Computed values

crystal; symmetry; theory; result
Ba3F2Mn2O14V4; C2/m; r2SCAN+U; "distance to the convex hull 0.0 meV/atom; theoretical density 4.49 g/cc"
TaSnSb (tantalum tin antimonide); Fddd; r2SCAN; "wavelength of the reflectance dip 440 nm; R at the reflectance dip 51 %"
C3H6AuIN2S; P2_1/c; r2SCAN+rVV10; bulk modulus B 15 GPa
HfTiSnO6 (hafnium titanium tin oxide); P4_2nm; r2SCAN; electron effective mass 1.40 m₀